DFT results

HSE run on Ba2HgWO6 (I4/m) finished: calculated minimum direct energy gap = 3.75 eV, calculated E_g^SOC = 3.27 eV
r²SCAN run on 3R-silver aluminium oxide finished: density = 6.29 g/cm³, energy relative to competing phases = -59 meV per atom, energy of cohesion = 5.22 eV/atom